First-principles data

Task: estimate the r2SCAN+D3(BJ) result for C$_{10}$H$_{4}$Bi$_{2}$S$_{2}$ (P2$_{1}$/c, #14) (ε$_{biax}$ = +2% in the (001) plane).
Answer: longest S–X distance (X = first-shell neighbor) 1.745 Å and (001) out-of-plane strain -1.084 %

Task: estimate the DFT-HSE06 result for Ba3SSe2 (Immm) (+3% shear strain between [001] and [100]).
Answer: mean distance to the closest neighbouring atom 3.206 Å, minimum first-shell coordination distance d$_{min}$ of Se 3.240 Å and longest Se–X distance (X = first-shell neighbor) 3.372 Å

Task: estimate the DFT-HSE06 result for Sr2In2S5 (Ima2).
Answer: calculated smallest direct gap 1.381 eV

Q: What does PBEsol+DMFT give for MoZr$_{2}$N (Immm, #71)?
A: The maximum PM-phase persistent d-shell moment is 0.172 Bohr magnetons, the largest equal-time local magnetic moment of any d shell is 1.789 Bohr magnetons and the quasiparticle mass enhancement factor m*/m$_{b}$ is 1.088.

Task: estimate the DFT-r2SCAN result for Zr$_{2}$ZnC (P6$_{3}$/mmc, #194).
Answer: volume per atom 17.1 Å3/atom

Task: estimate the WC result for Fe$_{2}$In$_{3}$ (P$\bar{3}$m1, #164).
Answer: density of electronic states g(E) within roughly 0.2 eV on either side of the Fermi level 0.451 states/eV per atom, spin polarisation of the electronic states near the Fermi level -43.45 % and maximum site-projected spin moment 2.308 Bohr magnetons

Q: What does DFT-r2SCAN give for Ti$_{2}$Cr$_{6}$C$_{4}$AsP$_{3}$ (Cm, #8) (remark: doubtful)?
A: The average nearest-neighbor distance at the 3-coordinate Cr site is 2.072 Å.

Task: estimate the DFT-r2SCAN result for Ag2ZnO4 (I41/a) (remark: doubtful).
Answer: E$_{form}$ -0.49 eV/atom

Task: estimate the PBEsol+SOC result for Cd$_{6}$Co (R$\bar{3}$, #148).
Answer: magnetic moment 0.10 μ_B/atom

Task: estimate the DFT-HSE06 result for AuPd$_{4}$Sb (R$\bar{3}$m, #166) (remark: without LO-TO splitting).
Answer: top zone-centre optical mode 227 cm^-1

Q: What does SevenNet-0 (machine-learned potential) give for LiSr$_{2}$AuO$_{4}$ (P4/mmm, #123) (ε$_{biax}$ = +2% in the (001) plane)?
A: The E$_{strain}$ is 8.985 meV/atom and the mean in-plane stress σ$_{∥}$ (positive = tensile) is 4.881 GPa.

Q: What does B3LYP give for Sr$_{2}$PbH$_{8}$ (C2/m, #12)?
A: The calculated band gap is 2.47 eV.